According to PBEsol, Co3PtNi2 in P3m1 has a density of states within about 0.2 eV of the Fermi energy of 1.075 states/eV per atom, an electron spin polarization in an energy window around E_F of -69.72 %, a Hill-averaged shear modulus G_H of 118.9 GPa, a Hill-averaged Young's modulus of 305.9 GPa, an elastic stiffness constant C11 of 441.0 GPa and an elastic stiffness constant C12 of 162.5 GPa.
At the HSE06 level, Ga8Sn in I4/mmm shows a density of states within about 0.2 eV of the Fermi energy of 0.348 states/eV per atom.
According to r2SCAN-L, MnCo in No. 51 has a density of states within about 0.2 eV of the Fermi energy of 0.933 states/eV per atom and an average electron speed at the Fermi level of 2.867 10⁵ m/s.
According to r2SCAN, PdAuCu3 in No. 15 has a density of states within about 0.2 eV of the Fermi energy of 0.289 states/eV per atom.
At the PBEsol level, the (001) facet of VB3 in No. 12 (16.5 Å thick layer) shows a density of states within about 0.2 eV of the Fermi energy of 0.374 states/eV per atom.
According to r2SCAN, the (110) facet of Y5RhAu4 in No. 123 (7.5 Å thick layer) has a density of states within about 0.2 eV of the Fermi energy of 0.709 states/eV per atom.
At the r2SCAN level, a (11-20)-cut slab of PtB (approximately 9 Å thick, with Pd on the outermost Pt sites) (remark: doubtful) shows a density of states within about 0.2 eV of the Fermi energy of 0.285 states/eV per atom.
According to r2SCAN+D3(BJ), the (110) facet of Mg4ZrZn5 in No. 123 (4.5 Å thick layer) (remark: doubtful) has a density of states within about 0.2 eV of the Fermi energy of 0.516 states/eV per atom.
According to HSE06, the (10-10) facet of ZrCu2Sn in No. 194 (3.7 Å thick layer) has a density of states within about 0.2 eV of the Fermi energy of 0.212 states/eV per atom.
According to r2SCAN, the (010) surface of Ba2Zn2Al in C2/m (4.9 Å film) has a density of states within about 0.2 eV of the Fermi energy of 0.764 states/eV per atom.
According to PBEsol, the (010) surface of HfTiGe4 in Amm2 (7.4 Å film) has a density of states within about 0.2 eV of the Fermi energy of 0.743 states/eV per atom.
At the HSE06 level, a (100)-cut slab of SrCa2Zn2 (≈9-Å-thick layer with the outermost Ca substituted by Li, indices in the ordered crystal's lattice basis) shows a density of states within about 0.2 eV of the Fermi energy of 0.556 states/eV per atom.
At the vdW-DF3-opt2 level, the (11-20) facet of CaZnGe in No. 187 (4.2 Å thick layer) shows a density of states within about 0.2 eV of the Fermi energy of 0.408 states/eV per atom.
At the LDA level, CeO in Fm-3m shows a density of states within about 0.2 eV of the Fermi energy of 1.893 states/eV per atom and an average electron speed at the Fermi level of 1.442 10⁵ m/s.
According to MS-B86bl, the (11-20) facet of PtPdSi4 in No. 166 (4.1 Å thick layer) has a density of states within about 0.2 eV of the Fermi energy of 0.319 states/eV per atom.
At the MS-PBEl level, the (110) facet of RuIr in No. 141 (8.1 Å thick layer) shows a density of states within about 0.2 eV of the Fermi energy of 1.190 states/eV per atom.
According to r2SCAN, the (110) surface of Mg2ZrRh in P4mm (6.9 Å film) has a density of states within about 0.2 eV of the Fermi energy of 0.670 states/eV per atom.
According to r2SCAN+rVV10, the (110) facet of Co4CuAl5 in No. 123 (8.0 Å thick layer) has a density of states within about 0.2 eV of the Fermi energy of 0.567 states/eV per atom.
At the LDA level, In3GaTe4 in No. 166 shows a density of states within about 0.2 eV of the Fermi energy of 0.391 states/eV per atom.
According to HSE06, a (10-11)-cut slab of YSi2 (approximately 8 Å thick, with Sn on the outermost Si sites) has a density of states within about 0.2 eV of the Fermi energy of 0.369 states/eV per atom.
At the r2SCAN level, the (10-10) facet of ScPtNiGa in No. 186 (14.4 Å thick layer) shows a density of states within about 0.2 eV of the Fermi energy of 0.583 states/eV per atom.
At the PBEsol level, the (100) facet of La5Se4S in No. 139 (4.2 Å thick layer) shows a density of states within about 0.2 eV of the Fermi energy of 1.489 states/eV per atom.
At the r2SCAN level, SrAl2H2 in No. 164 shows a density of states within about 0.2 eV of the Fermi energy of 0.043 states/eV per atom.
At the PBEsol level, Y5Pd4Ga in No. 123 shows a density of states within about 0.2 eV of the Fermi energy of 0.599 states/eV per atom, a Hill-averaged shear modulus G_H of 34.68 GPa, a Hill-averaged Young's modulus of 92.53 GPa, an elastic stiffness constant C11 of 143.3 GPa, an elastic stiffness constant C12 of 65.46 GPa and an elastic stiffness constant C13 of 74.09 GPa.
According to r2SCAN+SOC, Ca3Ga2Ge2 in Immm has a density of states within about 0.2 eV of the Fermi energy of 0.236 states/eV per atom.
At the PBEsol level, PtPd2Te6 in No. 148 shows a density of states within about 0.2 eV of the Fermi energy of 0.485 states/eV per atom, a Hill-averaged shear modulus G_H of 33.43 GPa, a Hill-averaged Young's modulus of 86.00 GPa, an elastic stiffness constant C11 of 136.2 GPa, an elastic stiffness constant C12 of 51.99 GPa and an elastic stiffness constant C13 of 43.94 GPa.
According to HSE06, the (001) facet of Sr2Rh3Sb4 in No. 69 (6.6 Å thick layer) has a density of states within about 0.2 eV of the Fermi energy of 0.518 states/eV per atom.
At the BLYP level, the (11-20) surface of PtCu2Al2 in P3m1 (8.1 Å film) shows a density of states within about 0.2 eV of the Fermi energy of 0.428 states/eV per atom.
According to rev-vdW-DF2, the (100) facet of Zr2Rh2Au in No. 127 (7.3 Å thick layer) (remark: doubtful: the cells may differ in a second way, such as a distortion that only some of them made, so their differences needn't come from the stated change) has a density of states within about 0.2 eV of the Fermi energy of 0.737 states/eV per atom.
At the r2SCAN+SOC level, the (100) surface of RhAu3Cu4 in C2/m (8.0 Å film) (remark: doubtful) shows a density of states within about 0.2 eV of the Fermi energy of 0.449 states/eV per atom.
According to LDA, the (11-20) facet of Y2SiSe in No. 166 (12.1 Å thick layer) has a density of states within about 0.2 eV of the Fermi energy of 0.404 states/eV per atom.
According to PBEsol, a (101)-cut slab of Nb2Co (approximately 10 Å thick, with Fe on the outermost Co sites) has a density of states within about 0.2 eV of the Fermi energy of 1.214 states/eV per atom.